Calculated properties

formula	space group	system	functional	remark	result
ordered Na₀.₅Li₀.₅In₀.₅Ga₀.₅S₂	P1, no. 1	-	r2SCAN meta-GGA	doubtful: it includes the strain energy of another functional's geometry	formation enthalpy -1.05 eV per atom
MgO₁₀P₂V₂	C2/m, no. 12	ε_[010] = +2%, uniaxial	HSE06 hybrid DFT	-	max. atomic spin moment ms 1.048 μ_B; strain energy Es 3.503 meV per atom; σ (uniaxial, tension positive) 4.972 GPa
Br₂CaCl₂Rb₂	I4/mmm, no. 139	-	DFT (PBEsol)	-	formation enthalpy -2.13 eV per atom
Co₂Ni₃Pt₂	C2/m, no. 12	-	PET-OMat-S (machine-learned potential)	without LO-TO splitting	highest optical phonon frequency at Γ 242 cm-1
AgAlGeS₄	I4̄, no. 82	-	SCAN0	-	strong-absorption edge at α = 10 × 10⁴ cm⁻¹ 4.422 eV; reflectance (589 nm) 16.69 %; real part of the complex refractive index at 589 nm 2.381; extinction coefficient k at 589 nm 0.000; real part of the complex refractive index at 193 nm 2.972; extinction coefficient k at 193 nm 1.251
HgO₆Pb₅	C2/m, no. 12	-	MACE-MPA-0 (machine-learned potential)	-	volume per atom 18.3 Å3/atom
Mo₅Ti₃	Pbam, no. 55	-	PET-MAD-S 1.6 (machine-learned potential)	-	Debye characteristic temperature from elastic data 371.4 K
Bi₃FeLa₂Rh₄	P4̄m2, no. 115	-	HSE03	not the ground state	calculated band gap 0.00 eV